Calculated properties

SCAN gives TiCuCoAl [F-43m] (remark: doubtful: a missing or small moment may come from starting with too little spin, or none) a volume of 12.5 Å³/atom.

SevenNet-0+D3(BJ) (machine-learned potential) gives Hf2GeS4Se2 [Cm] a shear modulus (Hill average) of 19.62 GPa, a Young's modulus (Hill average) of 49.29 GPa and a Poisson's ratio (Hill average) of 0.256.

PET-OMAD-S (machine-learned potential) gives Al5PSb4 [I-4] ((001) in-plane biaxial strain of +2.4%, no out-of-plane cell relaxation) an energy relative to the unstrained cell of 11.57 meV/atom and a mean in-plane stress, positive in tension of 2.715 GPa.

TPSS gives Nb5TaC3N3 [P3m1] an energy of formation of -0.93 eV/atom.

DFT-HSE06 gives SnGeSi6 [P3m1] an energy of formation of 0.10 eV/atom.

Measurements on unstrained Nb2O5 (N, C2/m) find a highest zone-centre phonon of 995 cm⁻¹ (298 K). DFT-PBEsol predicts that R-Nb2O5 [C2/m] (+3.6% shear strain between [010] and [001]) (remark: without LO-TO splitting) has a top optical phonon of 813 cm-1.

PET-MAD-S 1.6 (machine-learned potential) predicts that GaAl2PBi2 [Imm2] has a lowest optical phonon at the zone centre (negative if imaginary) of 46.74 cm⁻¹.

DFT-r2SCAN predicts that Na2YBiSe4 [P2/m] has a calculated band gap of 2.05 eV.

DFT-r2SCAN predicts that HfGeO4 [Cmmm] (+3% biaxial strain in the (001) plane, other dimensions held) has a mean distance to the nearest neighbour of 1.977 Å, a shortest distance from O to its first shell of neighbours of 1.955 Å and a longest distance from O to its first shell of neighbours of 2.163 Å.

DFT-HSE06 gives ThCdNAs [R-3m] ([11-20] axis strained uniaxially by +0.75%) a calculated smallest direct gap of 1.223 eV, an energy relative to the unstrained cell of 0.467 meV/atom and a uniaxial stress, positive in tension of 0.948 GPa.

CAM-B3LYP gives Li3AgSn2O6 [P21] a calculated band gap of 4.83 eV.

r2SCAN-L gives CsRbHg2Bi2 [P4mm] a volume of 39.6 Å³/atom.

As measured, Ag2CO3 (P21/m) has a formation enthalpy of -505.8 kJ/mol (298 K). r2SCAN+D4 predicts that Ag2CO3 [P21/m] has an energy of formation of -0.89 eV/atom.

DFT (LDA) predicts that Nb2Co [I4/mcm] has a density of states within about 0.2 eV of the Fermi level of 0.878 states/eV per atom.

r2SCAN+D3(BJ) predicts that SeOF2 [P1] (at 2 GPa) has a lowest optical phonon at the zone centre (negative if imaginary) of 123.2 cm⁻¹.

HISS gives PbSi4C [Imm2] ([010] axis strained uniaxially by -1.2%) a volume of 18.7 Å³/atom.